DFT results

Calculations on rhombohedral Ag5NiSn2 (space group R3m, #160) with GGA-PBEsol yield an E_form of 0.0 eV atom⁻¹.
Calculations on triclinic NiGeO2 (space group P1, #1) (at a pressure of 4 GPa) with r2SCAN meta-GGA yield a cell volume per atom of 10 Å³/atom.
With vdW-DF-C09, we obtain for orthorhombic CrFCl2 (space group Immm, #71) (remark: doubtful) a CBM effective mass of 0.96 m_0.
Calculations on tetragonal Fe2PtNi3 (space group P4/mmm, #123) with GGA-PBEsol yield a near-Fermi-level density of states (DOS, window half-width ≈ 0.2 eV) of 1.057 states/eV per atom, a spin polarisation in the vicinity of the Fermi level of -51.29 % and a maximum local spin moment of 2.655 Bohr magnetons.
With HSE06 hybrid DFT, we obtain for tetragonal Sr4Ti3O10 (space group I4/mmm, #139) (at a pressure of 12 GPa) a theoretical lowest direct bandgap of 3.755 eV.
With DD-r²SCANH, we obtain for Cs2H2Te (space group C2/c) (+1% biaxial strain in the (010) plane) a theoretical lowest direct bandgap of 4.836 eV.
With DFT-LDA, we obtain for trigonal VMnGaC (space group P-3m1, #164) an E_form of -0.4 eV atom⁻¹.
With r2SCAN meta-GGA, we obtain for tetragonal Ba5P2OSe (space group P4/mmm, #123) a cell volume per atom of 34 Å³/atom.
Calculations on LaYPt4Ni6 (space group Immm) (spins alternating (010) planes) with GGA-PBEsol yield a theoretical electronic band gap of 0.0 eV.
Calculations on Ga2Al2NP3 (space group Cm) (-1% biaxial strain in the (100) plane) with r2SCAN meta-GGA yield a CBM effective mass of 0.33 m_0.
With HSE06 hybrid DFT, we obtain for AlB6Sb7 (space group R3) a cell volume per atom of 19 Å³/atom.
Calculations on tetragonal Hf2ZrNi4As4 (space group I-42m, #121) with HISS yield a theoretical electronic band gap of 0.9 eV.
With revTPSS, we obtain for MgCd2Hg2S5 (space group R3m) (at 2 GPa) a CBM effective mass of 0.09 m_0.
Calculations on tetragonal Cd3ZnS3Se (space group P4/mmm, #123) with WC yield a theoretical electronic band gap of 0.0 eV.
Calculations on orthorhombic In3Ga2P2As3 (space group Imm2, #44) (under biaxial strain of -3.6% in the (010) plane, other dimensions fixed) with HSE06 hybrid DFT yield a theoretical electronic band gap of 1.3 eV.
Calculations on Ba5Sr3Ca2Zn2 (space group I4mm) (I4mm order with 53% unlike pairs) with r²SCAN+SOC (remark: doubtful: it includes the strain energy of another functional's geometry) yield an energy relative to the Imm2 ordering of 8.827 meV/atom.
In experiments on ZnGeAs2 (I-42d), the formation enthalpy is -73.2 kJ/mol. Calculations on ZnGeAs2 (space group P-4m2) with vdW-DF yield an E_form of -0.1 eV atom⁻¹.
Calculations on tetragonal V5Mo3 (space group P4/mmm, #123) with OFR2 yield a near-Fermi-level density of states (DOS, window half-width ≈ 0.2 eV) of 1.061 states/eV per atom.
With r²SCAN+D3(BJ), we obtain for C18H10Se4 (space group P-1) (on the lattice of C18H10Te4) a ⟨d_NN⟩ of 1.258 Å and an average distance from the Se site to the atoms in its nearest-neighbour shell of 1.860 Å.
With r²SCAN+rVV10, we obtain for MgAlInSnO6 (space group R3) a cell volume per atom of 11 Å³/atom.
Calculations on rhombohedral BaRa2Ga3Si3H3 (space group R3, #146) with rMS-RPBEl yield a CBM effective mass of 0.36 m_0.
Calculations on M-GdNbO4 (under biaxial strain of +1% in the (001) plane) with r2SCAN meta-GGA yield a maximum local spin moment of 6.937 Bohr magnetons, a strain energy per atom of 1.215 meV/atom and an average in-plane stress (σ_xx + σ_yy)/2 (tensile > 0) of 1.469 GPa.
With r2SCAN meta-GGA, we obtain for monoclinic C13H11Br2N2Sb (space group Cm, #8) (under biaxial strain of +0.8% in the (001) plane) a d_max from Br to its first coordination shell of 2.992 Å.
With GGA-PBEsol, we obtain for Cr2CoB2 (space group Immm) a cell volume per atom of 9 Å³/atom.
With optB88-vdW+SOC, we obtain for cubic LaCoZn3 (space group Pm-3m, #221) (at a pressure of 10 GPa) a magnetic moment per atom of 0.0 Bohr magnetons per atom.
Calculations on monoclinic Ni6PtPd (space group Cm, #8) with HSE06 hybrid DFT yield a magnetic moment per atom of 0.8 Bohr magnetons per atom.
Calculations on trigonal Mg5ZnSe3Te3 (space group P3m1, #156) (under biaxial strain of +0.75% in the (11-20) plane) with GGA-PBEsol yield a cell volume per atom of 29 Å³/atom.
Calculations on trigonal Hf2TaS5Te (space group P3m1, #156) with HSE06 hybrid DFT (remark: doubtful: it includes the strain energy of another functional's geometry) yield an E_form of -1.3 eV atom⁻¹.
Calculations on MoSiC2 (space group P-4m2) (at 5 GPa) with SevenNet-0 (machine-learned potential) yield a lowest zone-center optical phonon frequency (negative if imaginary) of 157.6 cm⁻¹.
Calculations on V3S5Se (space group P3m1) with HSE06+D3(BJ) yield a magnetic moment per atom of 0.3 Bohr magnetons per atom.
With r²SCAN+D3(BJ), we obtain for monoclinic C4H7BrINS2 (space group Cc, #9) (at a pressure of 6 GPa) (remark: without LO-TO splitting) a highest-frequency Γ mode without LO–TO splitting of 3228 cm⁻¹.
With HSEsol, we obtain for Fe2TlTe3 (space group Cmcm) (spins parallel) a magnetic moment per atom of 1.0 Bohr magnetons per atom.